Computed values

An O atom (bonded to 2 In and 2 Zn at 1.87 to 2.49 Å) in In-Ga-Zn oxide (amorphous, 5:1:3 metal atomic ratio) (melt-quench model no. 2, without defects) was studied in r²SCAN (remark: such values missed their lab check; a learned potential made the glass), where its ¹⁷O NMR quadrupolar coupling parameter C_Q equals -2.23 MHz and its η_Q equals 0.28. An O atom (bonded to 2 Ga and 1 Zn; 2.80 Å from the defect) at an O vacancy (charge +2; the missing O was bonded to 3 Ga; nearest metals Ga at 2.3 Å, Ga at 2.6 Å, Ga at 2.8 Å, Ga at 2.8 Å and Zn at 2.9 Å) in In-Ga-Zn oxide (amorphous, 1:3:2 metal atomic ratio) was studied in r²SCAN (remark: such values missed their lab check; a learned potential made the glass), where its ¹⁷O NMR quadrupolar coupling parameter C_Q equals 5.50 MHz and its η_Q equals 0.79.